Computed values

r²SCAN predicts that Pt_Ni in NiAlS2 (space group I-42d) (doped with 25% platinum) (remark: doubtful: the cells may differ in a second way, such as a distortion that only some of them made, so their differences needn't come from the stated change) has a DOS within ~0.4 eV of EF of 0.238 states/eV per atom, a degree of spin polarisation around EF of -79.40 % and a highest spin magnetic moment among all atomic sites of 1.065 Bohr magnetons.

HISS predicts that Zr3Ti2N5 (space group I4/mmm) has a DOS within ~0.4 eV of EF of 0.335 states/eV per atom.